At the ωB97M-V/SMD//B3LYP-D4 level, the intermediate in the aqueous cleavage of the Si-P bond of SiH2(OH)-PH2 (a cluster model of phosphorus-doped silicon) by HF2⁻ (3 further explicit waters, etchant at 1 mol/L, associative path; at this point: adduct) shows a Si–P(leaving group) Wiberg bond index of 0.91, a central Si atomic charge (IAO) of 1.06 e, a leaving-phosphorus IAO charge of -0.22 e and a new-bond Si–F Wiberg index of 0.43.